Calculated properties

the gas-phase protolysis SiH(CH3)3 + CH3SH → SiH(CH3)2(SCH3) + CH4 was studied in ωB97X-D3(BJ), where its S(TS) − S(separated reactants) at 298 K and 1 bar on the singlet spin surface equals -161.1 J/(mol K) and its zero-point energy of the singlet transition state relative to the separated reactants equals 0.7 kJ/mol.

An H atom (of a hydroxyl; nearest O at 0.975 and 1.92 Å; its O has In at 2.10 Å (which has 6 O), In at 2.26 Å (6 O), In at 2.32 Å (5 O); H at 2.17 Å) at two interstitial H from a split H2 (charge 0; as one H on metal and a hydroxyl; the metals nearest to either H are In at 1.9 Å, In at 2.0 Å, In at 2.5 Å, In at 2.6 Å and In at 2.7 Å) in amorphous mixed oxide of indium, gallium and zinc in the atomic proportions 10:1:1 was studied in DFT-r2SCAN (remark: such values missed their lab check, which had only other elements; a learned potential made the glass), where its ²H QCC (C_Q) equals 0.262 MHz and its quadrupolar asymmetry parameter η_Q equals 0.04.

thermal ALD of MoSi2 on Si-terminated hexagonal MoSi2(10-11) from MoCl4, then SiH2I2 (doses: 10 Pa for 2 s then 100 Pa for 10 s, with 5 s purges) was studied in a mean-field microkinetic model on rev-vdW-DF2 (worse than guessing on published processes) (remark: this model missed its lab check; some by-products' volatility is assumed; saturation is unsure, as dense layers rebuild the surface; the precursor may go on decomposing, so the real window may end far lower; the film may be impure; a dose's limit may be the assumed depth at some temperatures), where its lower bound of the atomic layer deposition temperature window, scanned over 50–400 °C equals 350 °C and its ALD window upper limit (scan range 50–400 °C) equals 400 °C.

Within r²SCAN+rVV10, a self-standing CeO2(100) film of 6 cationic layers derived from the bulk Fm-3m fluorite structure (-2% equibiaxial strain, adsorbate-free) (remark: this method missed its lab check) is found to have a relative change in interlayer spacing from the bulk value for cation layers 1 and 2 (layer 1 at the surface, mean of the two faces) of 1.1 %, a relative change in interlayer spacing from the bulk value for cation layers 2 and 3 (layer 1 at the surface, mean of the two faces) of 0.3 % and a relative change in interlayer spacing from the bulk value for cation layers 3 and 4 (layer 1 at the surface, mean of the two faces) of 0.1 %.

The reaction Si-O + H2S → Si-SH + H-O of one molecule with one Si-O bond in fluorosilicate glass (SiOF) with 7% F (modelled as Si36F8O68) (at one 1.62 Å bond picked as typical, with the attacked Si bonded to 4 O, and the leaving O to 2 Si at an angle of 142° to the bond) was studied in transition-state theory on r²SCAN+rVV10 (remark: not checked against measurements; the glass is a bond-switching model; no tunnelling or back reaction), where its lg A at 25 °C (prefactor A in s⁻¹, incl. ZPVE contribution) equals 12.1, its log10(k/s⁻¹) at 400 °C, with the molecule already next to the bond equals -8.6, its common logarithm of the rate per bond in s⁻¹ at sorption equilibrium with 1 bar of gas at 400 °C equals -11.7, its lg A at 400 °C (prefactor A in s⁻¹, incl. ZPVE contribution) equals 11.4, its log10(k/s⁻¹) at 900 °C, with the molecule already next to the bond equals -0.2 and its common logarithm of the rate per bond in s⁻¹ at sorption equilibrium with 1 bar of gas at 900 °C equals -4.5.

A free-standing 0.69 nm thick (100) film of NbAs (I41md) (4 atomic layers, with 2.4 F atoms/nm² adsorbed in an ordered layer on the top face, 300 K, current along [001]) was studied in RPBE on rescaled r²SCAN geometries (remark: not checked against measurements; a slightly lower magnetic state may exist; for the clean film: a slightly lower magnetic state may exist), where its ballistic conductance relative to the clean film along the same crystal direction equals 0.812.

Rh_Zr in ordered Hf0.5Zr0.5O2 (Cmmm) was studied in DFT-r2SCAN (remark: the spin is unsure), where its N_unpaired (q = -5) equals 0.0, its local magnetic moment on the Rh atom in charge state +2, within its PAW sphere equals 1.46 μB, its local magnetic moment on the Rh atom in charge state +1, within its PAW sphere equals 1.16 μB, its local magnetic moment on the Rh atom in charge state 0, within its PAW sphere equals 0.68 μB, its local magnetic moment on the Rh atom in charge state -2, within its PAW sphere equals 0.83 μB and its local magnetic moment on the Rh atom in charge state -3, within its PAW sphere equals 1.69 μB.

Within LAK ΔSCF on r²SCAN geometries, an In atom (neighbours O at 2.03, 2.09, 2.11, 2.21 and 2.28 Å; nearest metal Zn at 2.92 Å) in amorphous ternary oxide containing indium and zinc in a mole ratio of 1 to 2 (defect-free quenched configuration #4) (remark: not checked against measurements; a learned potential made the glass) is found to have an In 3d XPS binding energy shift vs. the mean over In atoms in the defect-free film of -0.04 eV.

Within rev-vdW-DF2, 1,3-cyclohexadiene on the Ir(111) surface with 2.9 CH2CHCH2/nm² preadsorbed (1.03 nm² cell, chd: 1,3-cyclohexadiene) (remark: this method missed its lab check on clean surfaces; the layer rearranges into a higher form than its reference, and a lower one may exist) is found to have an adsorption energy E_ads (negative = bound) of -1.88 eV and an E_ads − E_ads(clean surface), positive if weaker of 0.65 eV.

Ru(Me-amd)2(CO)2 adsorbed on Ru(10-15) precovered with 5.9 O per nm² (1.69 nm² cell, Me-amd: N,N'-dimethylacetamidinate) was studied in RPBE//rev-vdW-DF2 (remark: the same calculation in rev-vdW-DF2 missed its lab check on clean surfaces; the layer rearranges into a higher form than its reference, and a lower one may exist; an adsorbed state may be short-lived; the search may have missed a lower arrangement of the layer; it binds differently on the clean surface), where its E_ads − E_ads(clean surface), positive if weaker equals 2.29 eV.

the insertion reaction Ta(CH3)3Cl2 + GeH2 → Ta(GeH2CH3)(CH3)2Cl2 in the gas phase was studied in ωB97M-V//ωB97X-D3(BJ) (remark: this method missed its lab check on activation energies; part of the path wasn't followed, so the barrier may be higher), where its ΔH‡ (298 K, singlet, vs. separated reactants) equals -14.2 kJ/mol.

the reaction Al(CH3CH(CH2)CH3)3* → Al(CH3CH(CH2)CH3)2* + CH3CH(CH2)CH3* on Al-terminated D023-ZrAl3(110) was studied in harmonic transition-state theory on r²SCAN+rVV10//rev-vdW-DF2 (remark: the same calculation in rev-vdW-DF2 missed its lab check on barriers; no saddle, as the path falls straight to the products; a reactant or product has no intact minimum), where its 300 °C reverse rate constant per site at unit coverages, log10(k/s⁻¹) equals 10.0.

Within r²SCAN on r²SCAN+rVV10 geometries, a Si atom (bonded to 2 H and 2 Cl, and to O of the surface) of intact adsorbed SiH2Cl2 on AlN(0001) with OH (θ = 3/4) and H2O (θ = 1/4) coadsorbed on separate top-layer Al atoms (adsorption density 1.00 nm⁻²) (remark: the slab has an unscreened polarization field; the surface is metastable, as it has a lower form; at best metastable, as a reacted form is lower; a bond of the surface opens) is found to have a ground-state Bader charge of Si of 2.85 e, a Bader charge of Si with the core hole (hole charge included) of 2.26 e and an adsorbate's uptake of Bader electrons in response to core ionisation (overstates the charge transfer) of 0.27.

Within transition-state theory on PBE0-D3(BJ) on r²SCAN+rVV10 geometries, one H2O molecule in amorphous phase of GeS2 (remark: not checked against measurements; a learned potential made the glass; uncertain by an order of magnitude or more; a real film may be far more permeable; in some cells a lower path may be missing, or what the saddle joins is unconfirmed, or the barrier is only a lower bound for its path, or one of the path's saddles is unconfirmed, so the barrier may be too low, or the top is approximate, as no saddle converged) is found to have a dilute-gas permeability at 200 °C (log10 of the value in mol/(m s Pa), median of 5 cells) of -14.6 and a dilute-gas permeability at 400 °C (log10 of the value in mol/(m s Pa), median of 5 cells) of -14.7.

Within r²SCAN on HSE06 geometries, the N_O-La_Zr associate in zircon-type ZrSiO4 (charge +1, spin 1/2, about C1 symmetry, nucleus: Zr with 7 O at 2.04 to 2.50 Å and 1 N at 2.26 Å, 2.26 Å from the atom with the most spin) (remark: a lower, rearranged state exists) is found to have a ⁹¹Zr quadrupole coupling constant C_Q of 26.2 MHz and a spin density integrated over the atom's Voronoi cell of 0.003 electrons.

O on N's site at the threading edge (a-type) dislocation in GaN (P63mc) (Burgers vector 1/3⟨11-20⟩, line along [0001], glide plane (1-100), core structure: 8 ring, one defect per 10.4 Å of line) was studied in DFT-r2SCAN (remark: not checked against measurements), where its Fermi level above the bulk VBM at which the defect at the core changes between charge states +1 and -1 equals 1.41 eV.

Within DFT-HSE06, Sn_La in A-type lanthanum oxide (net magnetization 0 μB (q = +1), 1 μB (q = 0), metastable geometry for q = 0) (remark: one charge is never the lowest (negative U); the carrier changes its orbital on the way; one vibration describes it poorly; the host also self-traps holes; from an extrapolated curve; such barriers missed their lab check, and real ones can be far lower) is found to have an E_b (Marcus), hole capture, q = 0 of 0.22 eV.

Within r²SCAN on HSE06 geometries, Os on Al's site in α-Al2O3 (R-3c) (charge +1, spin 1, about C1 symmetry, nucleus: O with 3 Al at 1.87 to 2.04 Å and 1 Os at 1.94 Å, 1.94 Å from the atom with the most spin) (remark: not fully relaxed) is found to have a spin density integrated over the atom's Voronoi cell of 0.149 electrons.

the gas-phase ligand exchange CoCl2 + SiH2I2 → CoClI + SiH2ClI was studied in ωB97X-D3(BJ), where its ΔS_r(T = 298 K, P = 1 bar) equals 11.0 J/(mol K) and its zero-point energy correction to the reaction enthalpy equals 1.0 kJ/mol.

Within r²SCAN+rVV10 on r²SCAN geometries, Sn interstitial in a-LaAlO3 (charge state q = 0, lowest-energy site per supercell, averaged over supercells) (remark: not checked against measurements; a learned potential made the glass) is found to have a formation energy in the Sn-rich limit (bulk Sn reference) of 2.18 eV and an incorporation energy relative to an isolated Sn atom of -1.21 eV.

Al_Ge in hexagonal germanium dioxide (charge +1, spin 1, about C2 symmetry, nucleus: Al with 4 O at 1.68 to 1.84 Å, part of the defect, 1.84 Å from the atom with the most spin) was studied in DD-PBE0 on HSE06 geometries (remark: the isotropic part lacks core polarization), where its ²⁷Al isotropic hyperfine coupling constant equals -25.0 MHz and its ²⁷Al anisotropic hyperfine constant b (A∥ = a + 2b) equals -0.82 MHz.

Within r²SCAN on HSE06 geometries, Zn on Si's site next to interstitial Cr in diamond cubic Si (Fd-3m) (charge +1, spin 3/2, about C3v symmetry, nucleus: Si with 4 Si at 2.35 to 2.37 Å, 6.03 Å from the atom with the most spin, mean of 6 alike) (remark: may be spin-contaminated) is found to have a spin density integrated over the atom's Voronoi cell of -0.016 electrons.

Within HSE06 ΔSCF on r²SCAN geometries, the Zn_Ga-N_O associate in β-gallium oxide (C2/m) (charge 0, on the O site with 3 Ga at 1.84 to 1.94 Å and the Ga site with 4 O at 1.84 to 1.87 Å, atom: Ga with 3 O at 1.84 to 1.87 Å and 1 N at 1.93 Å, 1.9 Å from the defect) (remark: such values missed their lab check, which had only other elements) is found to have a gallium 2p core-electron binding energy minus its value at the same site in the defect-free lattice of -0.04 eV and a Ga 2p BE shift referenced to the mean over Ga sites in the pristine host of 0.00 eV.

the second transition state in the aqueous cleavage of the Si-O bond of Si(OH)3-OH by water (helped by acetic acid) (3 further explicit waters, etchant at 1 mol/L, associative path; at this point: Si-O breaks) was studied in ωB97M-V/SMD//B3LYP-D4, where its Si–O(leaving group) Wiberg bond index equals 0.21, its charge of the central Si in Knizia's intrinsic atomic orbital scheme equals 1.91 e and its IAO charge on the leaving O equals -0.75 e.